- frohbergite (FeTe$_2$), temperature: 300, carriers: electrons, doping: 19: r2SCAN thermoelectric power factor (PF) anisotropy ratio, best/worst axis, with electron doping optimised for the best axis (AMSET, T = 300 K) 1.6, ZT at optimal n-type doping (T = 300 K, assumed κ$_L$) 0.44, deformation potential constant E$_1$ for electrons 2.1 eV, electronic dielectric constant supplied to AMSET 20.0, relative permittivity ε$_r$ (static, AMSET input) 26.9, effective phonon energy for polar optical scattering 35 meV
- AlFeIrTi in F-43m, temperature: 300, carriers: electrons, doping: 19: r2SCAN thermoelectric power factor (PF) anisotropy ratio, best/worst axis, with electron doping optimised for the best axis (AMSET, T = 300 K) 1.0, ZT at optimal n-type doping (T = 300 K, assumed κ$_L$) 1.52, deformation potential constant E$_1$ for electrons 2.3 eV, electronic dielectric constant supplied to AMSET 28.5, relative permittivity ε$_r$ (static, AMSET input) 44.7, effective phonon energy for polar optical scattering 44 meV